{"formula": "unsupported 8-cation-layer slab model of the (01-12) surface of α-Al₂O₃ (corundum, R-3c)", "case": "indexed in a 4.8 × 4.8 × 13.0 Å basis, double-sided HF adsorption, 1 per side per 24 Å² cell", "xc": "r2SCAN+rVV10", "remark": "not checked against measurements", "mean bond length of OH bound to 3 cations (at the surface) [Å]": 1.97, "mean Bader charge of OH bound to 3 cations (at the surface) [e]": -0.86}
{"formula": "a free-standing (-101) film of 8 cation layers cut from monoclinic (P21/c) Hf0.5Zr0.5O2", "case": "Hf and Zr in alternate planes, with 4 H2O taken up on each face per 35 Å² cell", "xc": "r2SCAN+rVV10", "remark": "not checked against measurements", "mean bond length of OH bound to 3 cations (at the surface) [Å]": 2.28, "mean Bader charge of OH bound to 3 cations (at the surface) [e]": -0.70, "mean Bader charge of H2O bound to no cations (at the surface) [e]": 0.01, "mean bond length of H2O bound to 1 cation (at the surface) [Å]": 2.22, "mean Bader charge of H2O bound to 1 cation (at the surface) [e]": -0.01}
{"formula": "m-HfO₂ (110) slab in vacuum (P21/c, 8 cation layers)", "case": "surface loading of 3 HCl for every 38 Å² of each face", "xc": "r2SCAN+rVV10", "remark": "not checked against measurements; some molecules are loosely bound and turn easily; sensitive to the arrangement of H", "mean bond length of OH bound to 3 cations (at the face with the higher vacuum level) [Å]": 2.25, "mean Bader charge of OH bound to 3 cations (at the face with the higher vacuum level) [e]": -0.67, "mean bond length of H2O bound to 1 cation (at the face with the higher vacuum level) [Å]": 2.14, "mean Bader charge of H2O bound to 1 cation (at the face with the higher vacuum level) [e]": -0.01}
{"formula": "free-standing (112) slab of tetragonal (P42/nmc) ZrO₂ with 8 cation layers", "case": "indexed in a 3.6 × 3.6 × 5.2 Å basis, double-sided H₂O adsorption, 3 per side per 37 Å² cell", "xc": "r2SCAN+rVV10", "remark": "not checked against measurements; it may have no barrier to the lower form; only metastable", "mean bond length of OH bound to 3 cations (at the surface) [Å]": 2.31, "mean Bader charge of OH bound to 3 cations (at the surface) [e]": -0.71, "mean Bader charge of H2O bound to no cations (at the surface) [e]": 0.00}
{"formula": "freestanding ZnO thin film with (10-10) orientation and 6 cation layers derived from the wurtzite structure (P63mc)", "case": "(2×1) cell, 3 H₂O(ads)/34 Å² on each side", "xc": "r2SCAN+rVV10", "remark": "not checked against measurements", "mean bond length of OH bound to 3 cations (at the surface) [Å]": 2.01, "mean Bader charge of OH bound to 3 cations (at the surface) [e]": -0.66, "mean Bader charge of H2O bound to no cations (at the surface) [e]": 0.00, "mean bond length of H2O bound to 1 cation (at the surface) [Å]": 2.02, "mean Bader charge of H2O bound to 1 cation (at the surface) [e]": 0.01}
{"formula": "substrate-free (-201) film of beta-Ga₂O₃ (C2/m) made up of 6 cationic layers", "case": "Miller indices referred to a 12.2 × 3.0 × 5.8 Å cell, 2×1 surface cell, 2 NH₃ adsorbed per 45 Å² cell on each surface", "xc": "r2SCAN+rVV10", "remark": "not checked against measurements", "mean bond length of OH bound to 3 cations (at the surface) [Å]": 2.07, "mean Bader charge of OH bound to 3 cations (at the surface) [e]": -0.67}
{"formula": "free-standing fluorite (Fm-3m) CeO₂(111) slab with 5 cation layers", "case": "surface loading of 3 H₂O for every 51 Å² of each face", "xc": "r2SCAN+rVV10", "remark": "not checked against measurements; sensitive to the arrangement of H", "mean bond length of OH bound to 3 cations (at the face with the lower vacuum level) [Å]": 2.53, "mean Bader charge of OH bound to 3 cations (at the face with the lower vacuum level) [e]": -0.69, "mean bond length of H2O bound to 1 cation (at the face with the lower vacuum level) [Å]": 2.63, "mean Bader charge of H2O bound to 1 cation (at the face with the lower vacuum level) [e]": 0.00}